Within HSE06 on r²SCAN geometries, an In atom (neighbours O at 2.04, 2.11, 2.18, 2.21 and 2.23 Å; nearest metal Zn at 3.03 Å; 4.99 Å from the defect) at an O vacancy (charge +1; the missing O was bonded to 3 In; nearest metals In at 2.1 Å, In at 2.2 Å, In at 2.3 Å, Zn at 2.9 Å and Ga at 3.4 Å) in melt-quenched amorphous InGaZnO4 (quench rate 3 K/ps) (remark: not checked against measurements; a learned potential made the glass; this method's Ga and In couplings were 30 to 70% too small in two measured radicals; the isotropic part lacks core polarization; this form is never the stable one in HSE06) is found to have an isotropic ¹¹⁵In hyperfine coupling of 247 MHz, a principal ¹¹⁵In hyperfine value (smallest in size) of 240 MHz, a principal ¹¹⁵In hyperfine value (middle in size) of 241 MHz and a principal ¹¹⁵In hyperfine value (largest in size) of 261 MHz.
the breaking of the Si-N bond by HF2⁻(aq) in SiN_x modeled as the cluster Si(OH)2F-NHSiH3 (3 further explicit waters, etchant at 1 mol/L, associative path) was studied in ωB97M-V/SMD//B3LYP-D4 (remark: this method missed its lab check), where its Gibbs energy of the reactant complex relative to the separated reactants (25 °C) equals 9.3 kJ/mol, its Gibbs energy of the first transition state relative to the separated reactants (Si-F forms and H transfer, 25 °C) equals 35.9 kJ/mol, its Gibbs energy of the first intermediate relative to the separated reactants (adduct, 25 °C) equals 4.2 kJ/mol, its Gibbs energy of the second transition state relative to the separated reactants (2 H transfers, 25 °C) equals 28.9 kJ/mol, its Gibbs energy of the second intermediate relative to the separated reactants (adduct, 25 °C) equals -9.3 kJ/mol and its Gibbs energy of the third transition state relative to the separated reactants (Si-N breaks, 25 °C) equals -7.4 kJ/mol.